Simulation summary

[DFT (PBEsol)] tetragonal TiS2 (I41/amd, no. 141), Fe_Ti center, 1 in 8: substitution energy = 3.34 eV